Calculated properties

1. cubic Sc4Rh3Sb3 (space group I-43d): DFT (r2SCAN) V/N 19.9 Å³/atom